Simulation summary

With r²SCAN+rVV10, we obtain for RbKThBr₆ (space group P-31c) a barycentre of the filled part of the Th 5f band referenced to the valence band edge Ev of -0.63 eV, an occupation n_4p per Br atom of 5.5 and a barycentre of the filled part of the Br 4p band referenced to the valence band edge Ev of -0.89 eV.
Calculations on Pd8CuTe2 (space group Immm) with DFT-r2SCAN yield an occupation n_4d per Pd atom of 9.3, a centroid of the occupied Pd 4d PDOS (EF = 0) of -2.82 eV, an occupation n_3d per Cu atom of 9.8, a centroid of the occupied Cu 3d PDOS (EF = 0) of -1.95 eV, an occupation n_5s per Te atom of 1.7 and a centroid of the occupied Te 5s PDOS (EF = 0) of -12.73 eV.
With r²SCAN+rVV10, we obtain for Rb₃Bi₂NpSe₆ (space group C2/m) an occupation n_5f per Np atom of 4.2, a barycentre of the filled part of the Np 5f band referenced to the valence band edge Ev of -0.29 eV, an occupation n_4p per Se atom of 4.8 and a barycentre of the filled part of the Se 4p band referenced to the valence band edge Ev of -2.50 eV.
With DFT-r2SCAN, we obtain for HfTi₂SnC (space group P4/mmm) a V/N of 16.3 Å3/atom.
Calculations on MgHf2Co2 (space group P4/mbm) with DFT-r2SCAN yield an average QTAIM atomic volume of Mg of 6.7 Å³, an average QTAIM atomic volume of Hf of 16.2 Å³ and an average QTAIM atomic volume of Co of 22.1 Å³.
With DFT-r2SCAN, we obtain for Zr₆NiSe₂ (space group P-62m) a perceptual lightness L* of 79, a CIELAB a* of 0.00, a b* coordinate in CIELAB colour space of 4 and a C* value in CIELAB color space of 4.
With DFT-r2SCAN, we obtain for BaCa₂Y₆O₁₂ (space group P-6) a shortest Y–O bond length of 2.19 Å, a shortest Ca–O bond length of 2.46 Å and a shortest Ba–O bond length of 2.75 Å.
With r²SCAN+rVV10 shifted to the HSE06 gap, we obtain for CsNaPbCl₆ (space group P312) a long-wavelength index of refraction of 1.70, a high-frequency dielectric constant of 2.90, an optical constant n at 589 nm of 1.76, a static electronic birefringence of 0.003, a 589 nm birefringence of 0.010 and a constringence of 13.
Calculations on V12Sn3Ge (space group Pmmm) with DFT-r2SCAN yield a V/N of 14.9 Å3/atom.
Calculations on Ba3Au3Zn (space group C2/m) with DFT-r2SCAN yield a D(EF) of 0.66 per eV per atom.
Calculations on Ba₂Zn₃In₄Sn (space group P-4m2) with DFT-r2SCAN yield a hyperbolic bandwidth of 0.00 eV and a mean interband ε″ (800–2500 nm) of 29.
With DFT-r2SCAN, we obtain for Ni₂Pd₃Au (space group P4/mmm) a D(EF) of 0.99 per eV per atom.